Calculated properties

YSeF (space group P-6m2) was studied in DD-RSH-CAM, where its computed Eg equals 2.7 eV.